Simulation summary

Within HISS+SOC, KRhSe2 [R3m, No. 160] is found to have a calculated band-gap energy of 2.01 eV.